DFT results

compound	system	functional	remark	result
P42/mnm TaO2(110) on Pnma TiB(001)	-	r2SCAN+rVV10	-	ideal work of separation 3.14 J/m²; shortest distance across the interface 1.61 Å; Φ(film) − Φ(substrate) 1.06 eV
crystalline Os in contact with a-HfSiO$_{4}$, interfacial oxygen 4.5 nm⁻²	-	r2SCAN	a learned potential made the glass; this method failed its lab check	gate electrode EWF 5.401 eV
cubic ScPt (110)/chalcopyrite CaGeN$_{2}$ (001) interface	-	r2SCAN+rVV10	-	shortest distance across the interface 1.97 Å; interface dipole barrier 0.77 eV
C in place of Si at the interface of CoSi2(001) on Si(001), sevenfold	1.69×10¹⁴ per cm²	HSE06	another sort of site lies lower; the contact is strongly strained; an idealized interface; the same calculation in r2SCAN failed its lab check	interfacial segregation energy (Si bulk reference) 0.06 eV; bulk-to-interface segregation energy ΔE$_{seg}$ (CoSi$_{2}$ bulk reference) -2.17 eV; dopant energy difference (CoSi$_{2}$ interior minus Si interior) 2.23 eV
crystalline IrNb in contact with a-HfO$_{2}$	-	r2SCAN	a learned potential made the glass	metal work function after separation from the dielectric 4.282 eV; work of adhesion W$_{ad}$ for rigid separation 3.529 J/m²
orthorhombic MoO$_{3}$ (100)/tetragonal ZnSnP$_{2}$ (110) interface	-	r2SCAN+rVV10	-	ideal work of separation 0.42 J/m²; shortest distance across the interface 1.65 Å; interface dipole barrier 1.04 eV
I-42d MgGeAs2(100) on P63/mmc GaS(0001)	-	r2SCAN+rVV10 with HSE06 band edges	-	ΔE$_{v}$ (film relative to the substrate) 1.54 eV; ΔE$_{c}$ (film relative to the substrate) 0.78 eV
triclinic HfZrO$_{4}$ (001)/fcc Rh (100) interface	-	r2SCAN+rVV10	this method missed its lab check	static dielectric constant κ of the film's parent bulk crystal perpendicular to the interface 15.5; ion-clamped dielectric constant of the film's bulk crystal perpendicular to the film plane 4.53
Nb3Sn on AlGaSb2(001)	-	r2SCAN	-	interface energy per unit area 0.54 J/m²
Pnnm RuAs2(010) on Pna21 CdP2(100)	-	r2SCAN+rVV10 with HSE06 band edges	-	ΔE$_{v}$ (film relative to the substrate) 0.11 eV; ΔE$_{c}$ (film relative to the substrate) -1.01 eV
trigonal La$_{2}$O$_{3}$ (0001) on cubic AlP (111)A	-	r2SCAN+rVV10 with HSE06 band edges	-	ΔE$_{v}$ (film relative to the substrate) -2.72 eV; ΔE$_{c}$ (film relative to the substrate) 0.28 eV
Fm-3m TiC(100) on C2/m In2Si2O7(110)	-	r2SCAN+rVV10 with HSE06 band edges	this method failed a lab check: a barrier's change between two metals on one substrate	electron injection barrier 1.48 eV; hole injection barrier 3.30 eV